Computed values

Cd3HgTe4 (P3m1), (11-20) surface, 6.9 Å film / HISS / VBM depth below vacuum: 6.07 eV
potassium hexafluoroosmate(V) (R3̄), (112̄0) face, film thickness 3.8 Å / optPBE-vdW / VBM depth below vacuum: 7.27 eV
NaCaClBr₂(100) surface (Cmcm), film thickness 6.2 Å / r²SCAN+D3(BJ) / VBM depth below vacuum: 5.94 eV
Al₅P₄Sb(010) surface (Cm), film thickness 4.0 Å / DFT-PBEsol / VBM depth below vacuum: 5.74 eV
Mo₂Se₃Te (P2/m), sheet, 1 monolayer / DFT (LDA) (remark: doubtful) / VBM depth below vacuum: 5.66 eV
In2Te3 (R-3c), (10-11) surface, 9.2 Å film / vdW-DF / VBM depth below vacuum: 5.41 eV
Sb₄Se₃Te₃, neutral Te vacancy (V_Te) (site 1 of 3) in a sheet, 20 atoms/cell / DFT (LDA) (remark: doubtful) / VBM depth below vacuum: 5.24 eV
SrMg₂As₂(112̄0) surface (P3̄m1), film thickness 17.6 Å / HISS / VBM depth below vacuum: 4.82 eV
perovskite GdTiO₃(100) surface, film thickness 8.4 Å / DFT-r2SCAN (remark: doubtful) / VBM depth below vacuum: 3.29 eV
LiMnF4 (P21/c), (010) surface, 9.3 Å film / DFT-r2SCAN / VBM depth below vacuum: 7.32 eV
Na₂Nb₂Se₃S(112̄0) surface (P3m1), film thickness 5.2 Å / DFT-HSE06 / VBM depth below vacuum: 4.56 eV
AlBN₂(100) surface (P4̄m2), film thickness 7.0 Å / TASK / VBM depth below vacuum: 5.47 eV
Mg₂CdSe₃(010) surface (Cc), film thickness 12.7 Å / DFT-HSE06 / VBM depth below vacuum: 6.74 eV
MgCd2Hg2Te5 (Imm2), (010) surface, 6.9 Å film / DFT-HSE06 / VBM depth below vacuum: 5.55 eV
MnPt₂Se₆, neutral Se-on-Pt antisite (Se_Pt) in a sheet, 27 atoms/cell / DFT-PBEsol / VBM depth below vacuum: 5.43 eV
GaAl4P2Sb3 (Cm), (010) surface, 8.3 Å film / HSE03 / VBM depth below vacuum: 5.38 eV
InNbO4 (P2/c), (001) surface, 5.1 Å film / DFT-r2SCAN / VBM depth below vacuum: 7.22 eV
YAl₃O₆(100) surface (C2/c), film thickness 9.6 Å / WC / VBM depth below vacuum: 5.02 eV
Sr₂PdO₄(010) surface (Pbam), film thickness 4.9 Å / DFT-PBEsol / VBM depth below vacuum: 3.56 eV
Si₂CGe(110) surface (Fmm2), film thickness 6.5 Å / DFT-r2SCAN / VBM depth below vacuum: 4.89 eV
In₂Ga₃P₅(100) surface (I4̄m2), film thickness 5.9 Å / DFT-PBEsol / VBM depth below vacuum: 5.16 eV
MgCd₂ZnS₄(112̄0) surface (R3m), film thickness 4.0 Å / WC / VBM depth below vacuum: 6.11 eV
Zn3S2Se (P3m1), (11-20) surface, 7.7 Å film / DFT-r2SCAN / VBM depth below vacuum: 6.20 eV
SnSiGe₂(101̄0) surface (P3̄m1), 10.7 Å film with H-terminated surfaces / r²SCAN+SOC / VBM depth below vacuum: 4.45 eV
rock-salt radium oxide(110) surface, film thickness 10.0 Å / DFT-HSE06 / VBM depth below vacuum: 3.00 eV
RaAgPoF (P4/nmm), (100) surface, 9.4 Å film / DFT-r2SCAN / VBM depth below vacuum: 3.65 eV
In₂Ga₂P₃As(010) surface (Cm), film thickness 8.1 Å / DFT-r2SCAN / VBM depth below vacuum: 5.57 eV
W3MoS4Te4, sheet / DFT-PBEsol / VBM depth below vacuum: 5.04 eV
Hf₅S₈Se₂, neutral Se-on-S antisite (Se_S) (site 2 of 4) in a sheet, 30 atoms/cell / DFT-r2SCAN / VBM depth below vacuum: 6.37 eV
PdRuF₆(101̄0) surface (R3̄), film thickness 5.8 Å / DFT-PBEsol / VBM depth below vacuum: 6.98 eV
ZnTeMoO6 (P21212), sheet, 1 layer / rVV10 / VBM depth below vacuum: 8.10 eV
SbSe₂ (C2/m), sheet, layer count 2 / HSE12s (remark: doubtful) / VBM depth below vacuum: 5.31 eV